Computed values

formula; symmetry; system; theory; remark; result
KVN2; Fd-3m; -; PBEsol; doubtful; direction-averaged hole mass m_h (harmonic mean) 0.255 m0
CaAg2SnS4; I-42m; -; PBEsol; doubtful; direction-averaged hole mass m_h (harmonic mean) 0.714 m0
AsSeF; P63mc; -; WC; -; "direction-averaged hole mass m_h (harmonic mean) 0.801 m0; Voigt–Reuss–Hill shear modulus 17.67 GPa; Hill-averaged Young's modulus 45.16 GPa; C11 108.5 GPa; C12 33.19 GPa"
InGa7Se7S; P3m1; at 1.5 GPa; PBEsol+D3; -; direction-averaged hole mass m_h (harmonic mean) 0.217 m0
wolframite NiWO4; -; +2% biaxial strain in the (010) plane; PBEsol; doubtful: the gap is so narrow that the bands may be inverted; direction-averaged hole mass m_h (harmonic mean) 1.461 m0
Sr3AlO4F; I4/mcm; -; r²SCAN; doubtful; direction-averaged hole mass m_h (harmonic mean) 1.882 m0
Ag2TlNbO4; I-42m; -; PBEsol; -; direction-averaged hole mass m_h (harmonic mean) 1.558 m0
stibnite Sb2S3; -; +0.75% shear strain between [001] and [010]; r2SCAN+rVV10; -; direction-averaged hole mass m_h (harmonic mean) 0.705 m0